Calculated properties

BaCdH₆Ru (space group Cm) was studied in rev-vdW-DF2, where its cell volume per atom equals 12.1 Å3/atom.
AsIn₃Sb₂ (space group P6₃mc) was studied in r²SCAN (remark: metallic, and in good metals electrons carry most of the heat; the lattice part leaves out scattering by electrons, so may be too high), where its lowest zone-center optical phonon frequency (negative if imaginary) equals 23.86 1/cm, its mean κ_lat (T = 300 K) equals 9.857 W/m·K, its κL (⊥ c, 300 K) equals 10.51 W/m·K, its c-axis lattice thermal conductivity at 300 K equals 8.560 W/m·K and its average lattice thermal conductivity of the isotopically pure crystal at 300 K equals 9.891 W/m·K.
Within HSE, RhTi₂ (space group Fd3̄m) is found to have a DOS near EF (about ±0.2 eV) of 1.270 states/eV per atom.
Within PET-MAD-S 1.6 (machine-learned potential), AgCl₄Cs₅ (space group I4/mmm) is found to have a heat of formation of -1.76 eV per atom.
TaW₃ (space group Ama2) was studied in r²SCAN, where its calculated bandgap equals 0.00 eV.
Within PET-MAD-S 1.6 (machine-learned potential), Pt₄Ti₃ (space group I4/mmm) (uniaxially strained by -1.6% along [100]) (remark: without LO-TO splitting) is found to have a top zone-centre optical mode of 249 1/cm.
AlHfRh₂ (space group Fm3̄m) was studied in OFR2, where its DOS near EF (about ±0.2 eV) equals 0.763 states/eV per atom and its ⟨vF⟩ equals 3.477 10⁵ m/s.
NaKInGaF6 (space group F-43m) (+3% shear strain between [001] and [110]) was studied in GGA-PBEsol, where its lowest zone-center optical phonon frequency (negative if imaginary) equals -30.35 1/cm.
chalcopyrite ZnGeSb2 (space group I-42d) (-1.5% biaxial strain in the (001) plane) was studied in DFT-LDA, where its E(ε) − E(0) equals 3.458 meV per atom and its avg. in-plane stress (+ = tension) equals -1.390 GPa.
Ga₂Rh₃Y (space group P6/mmm) was studied in GGA-PBEsol, where its heat of formation equals -0.77 eV per atom.
H₆NiSr (space group R3̄m) was studied in AM05, where its harmonic average of the effective mass of holes over crystal directions equals 0.530 m0, its G_Hill equals 23.95 GPa, its Hill Young's modulus EH equals 59.29 GPa, its single-crystal elastic constant C11 equals 77.61 GPa and its single-crystal elastic constant C12 equals 18.02 GPa.
Ge₂Rh₂Ti (space group I4/mmm) was studied in DFT-LDA (remark: doubtful: it includes the strain energy of another functional's geometry), where its heat of formation equals -0.40 eV per atom.
SSe₅Te₂W₄ (space group P1) was studied in rVV10 (remark: doubtful: it relaxed to a cell whose proportions differ from the given one's by over 8%), where its heat of formation equals -0.37 eV per atom.
HfO₄Sn (space group Cmmm) was studied in PET-OMat-S (machine-learned potential), where its mean κ_lat (T = 300 K) equals 25.60 W/m·K and its average lattice thermal conductivity of the isotopically pure crystal at 300 K equals 26.04 W/m·K.
Within PET-OMAD-S (machine-learned potential), Nb₂RhV (space group P4/mmm) (+4.5% biaxial strain parallel to (001)) is found to have a cell volume per atom of 16.1 Å3/atom.
Within GGA-PBEsol, AcHgIO₆ (space group P312) (+3% biaxial strain in (0001), no Poisson relaxation) is found to have an E(ε) − E(0) of 24.39 meV per atom and an avg. in-plane stress (+ = tension) of 7.829 GPa.